amorphous SiO2/largely crystalline HfO2 with a mixed oxide layer of 50% Nb and 50% Zr by r²SCAN with HSE06's opening (remark: a learned potential made the glass) => calculated slab gap 4.399 eV